Computed values

clean W(110), ordered monolayer of the amine C4H11N (R-NH2 → RNH2*, R = butyl), 3.54 molecules per nm², 1 per cell
functional: rev-vdW-DF2
remark: this kind of calculation missed its lab check; such changes were mostly too negative
WF shift vs. uncoated substrate: -2.56 eV

amorphous InGaZnO4 with a low mass density of 5.24 g cm⁻³, In atom (bonded to 5 O at 2.02 to 2.53 Å), defect-free, quenched sample 3
functional: HSE06 on r2SCAN geometries
remark: such values missed their lab check, which had only other elements; a learned potential made the glass
indium-115 quadrupolar coupling C_Q: -417 MHz

zircon-type HfSiO4, N-for-O substitution (N_O), charge +3, spin 1, about C1 symmetry, nucleus: Hf with 8 O at 2.00 to 2.68 Å, 3.66 Å from the atom with the most spin
functional: PBEsol on HSE06 geometries
remark: this charge is never the stable one; a lower, rearranged state exists; the isotropic part lacks core polarization
isotropic hyperfine coupling constant of ¹⁷⁷Hf: 2.64 MHz
¹⁷⁷Hf anisotropic hyperfine parameter b (A∥ = a + 2b): 0.59 MHz

gas-phase dissociation GeF4(thf)⁺ (in loosely held pieces) → GeF4 + THF⁺, thf: tetrahydrofuran
functional: ωB97M-V//ωB97X-D3(BJ)
remark: not checked against measurements
D(0 K): 0.19 eV